rev-vdW-DF2 gives the reaction Al(dmap)(CH3)2* → Al(CH3)2* + dmap* on Al/Cu-terminated η2-CuAl(001) (axes b < c < a) (dmap: 1-dimethylamino-2-propoxide) (remark: the barrier may be too low, as DFT didn't follow the whole path) an Al-O separation at the saddle point for the dissociating bond of 2.98 angstrom, an abs(ν<sub>imag</sub>) at the TS, rigid slab of 44 cm-1, a Bader charge on the adsorbate in the transition state (net) of -0.70 e and a ZPE difference between transition state and initial state of -0.04 eV.